[r2SCAN] orthorhombic ZrSi2 (space group Cmcm), free-standing (010) nanofilm (thickness 2.48 nm), 16 atomic planes, both surfaces ending in Si 2.14 Å above the adjacent Zr plane as cut, current in the [001] direction at 300 K, from atomic-sphere projections: proportion of the total ballistic conductance G_bal in atomic plane 7 from the top (a plane of zirconium) = 6.7 %, proportion of the total ballistic conductance G_bal in atomic plane 8 from the top (a plane of silicon) = 1.4 %
[r2SCAN] tetragonal Ru2Al3 (space group I4/mmm), free-standing (001) nanofilm (thickness 1.43 nm), 10 atomic planes, both surfaces ending in Al 1.26 Å above the adjacent Ru plane as cut, current in the [010] direction at 300 K, from atomic-sphere projections: proportion of the total ballistic conductance G_bal in atomic plane 1 from the top (a plane of aluminum) = 2.0 %, proportion of the total ballistic conductance G_bal in atomic plane 2 from the top (a plane of ruthenium) = 25.7 %, proportion of the total ballistic conductance G_bal in atomic plane 3 from the top (a plane of aluminum) = 1.1 %, proportion of the total ballistic conductance G_bal in atomic plane 4 from the top (a plane of ruthenium) = 19.3 %, proportion of the total ballistic conductance G_bal in atomic plane 5 from the top (a plane of aluminum) = 1.9 %, proportion of the total ballistic conductance G_bal in atomic plane 6 from the top (a plane of aluminum) = 1.9 %
[r2SCAN] OsAl (space group Pm-3m), free-standing 0.64 nm thick (110) film, 3 atomic layers, 300 K, current along [001], by projection on atomic spheres: fraction of the ballistic conductance carried by layer 1 from the top (Al/Os) = 31.7 %, fraction of the ballistic conductance carried by layer 2 from the top (Al/Os) = 36.7 %
[r2SCAN] tetragonal NbAs (space group I41md), free-standing (100) nanofilm (thickness 0.69 nm), 4-atomic-layer slab, ordered Cl adsorption on the top side at 2.4 × 10¹⁴ atoms/cm², conduction along [010] at 300 K, site-projected within atomic spheres (remark: a slightly lower magnetic state may exist): proportion of the total ballistic conductance G_bal in the chlorine adlayer = 0.6 %, fraction of the ballistic conductance carried by layer 1 from the top (Nb/As) = 22.5 %, fraction of the ballistic conductance carried by layer 2 from the top (Nb/As) = 21.3 %, fraction of the ballistic conductance carried by layer 3 from the top (Nb/As) = 24.2 %, fraction of the ballistic conductance carried by layer 4 from the top (Nb/As) = 31.5 %
[r2SCAN] Al3Zr (space group I4/mmm), free-standing 3.66 nm thick (001) film, D023 structure, 25 atomic layers, both faces Al-terminated and cut 2.14 Å above the next Al/Zr layer, 300 K, current along [010], by projection on atomic spheres: proportion of the total ballistic conductance G_bal in atomic plane 1 from the top (a plane of aluminum) = 5.3 %, proportion of the total ballistic conductance G_bal in atomic plane 2 from the top (a plane of aluminum) = 1.1 %, proportion of the total ballistic conductance G_bal in atomic plane 3 from the top (a plane of zirconium) = 9.6 %, proportion of the total ballistic conductance G_bal in atomic plane 4 from the top (a plane of aluminum) = 2.2 %, proportion of the total ballistic conductance G_bal in atomic plane 5 from the top (a plane of zirconium) = 8.3 %, proportion of the total ballistic conductance G_bal in atomic plane 6 from the top (a plane of aluminum) = 1.1 %
[r2SCAN] cubic CoSi (space group P213), free-standing (110) nanofilm (thickness 0.62 nm), 12 atomic planes, Si termination top and bottom (cut 0.58 Å above the next Co/Si plane), top face with an ordered F layer of 3.7 nm⁻², 300 K, I ∥ [001], sphere-projected (remark: magnetic here, unlike the bulk, perhaps spuriously; functionals differ widely on its moments; very sensitive to the Fermi level): proportion of the total ballistic conductance G_bal in the fluorine adlayer = 0.6 %, proportion of the total ballistic conductance G_bal in atomic plane 1 from the top (a plane of silicon) = 1.0 %, fraction of the ballistic conductance carried by layer 2 from the top (Co/Si) = 11.7 %, proportion of the total ballistic conductance G_bal in atomic plane 3 from the top (a plane of cobalt) = 21.6 %, proportion of the total ballistic conductance G_bal in atomic plane 4 from the top (a plane of cobalt) = 13.0 %, fraction of the ballistic conductance carried by layer 5 from the top (Co/Si) = 11.8 %
[r2SCAN] PdSi (space group Pnma), free-standing 0.61 nm thick (001) film, 8 atomic layers, both faces Si-terminated and cut 0.73 Å above the next Pd layer, 300 K, current along [010], by projection on atomic spheres: proportion of the total ballistic conductance G_bal in atomic plane 1 from the top (a plane of silicon) = 12.4 %, proportion of the total ballistic conductance G_bal in atomic plane 2 from the top (a plane of palladium) = 17.2 %, proportion of the total ballistic conductance G_bal in atomic plane 3 from the top (a plane of palladium) = 15.5 %, proportion of the total ballistic conductance G_bal in atomic plane 4 from the top (a plane of silicon) = 4.8 %
[r2SCAN] NiSi (space group Pnma), free-standing 1.28 nm thick (100) film, 20 atomic layers, both faces Si-terminated and cut 0.87 Å above the next Ni layer, with 5.4 F atoms/nm² adsorbed in an ordered layer on the top face, 300 K, current along [010], by projection on atomic spheres: proportion of the total ballistic conductance G_bal in the fluorine adlayer = 0.5 %, proportion of the total ballistic conductance G_bal in atomic plane 1 from the top (a plane of silicon) = 1.8 %, proportion of the total ballistic conductance G_bal in atomic plane 2 from the top (a plane of nickel) = 12.7 %, proportion of the total ballistic conductance G_bal in atomic plane 3 from the top (a plane of nickel) = 7.2 %, proportion of the total ballistic conductance G_bal in atomic plane 4 from the top (a plane of silicon) = 1.8 %, proportion of the total ballistic conductance G_bal in atomic plane 5 from the top (a plane of silicon) = 2.1 %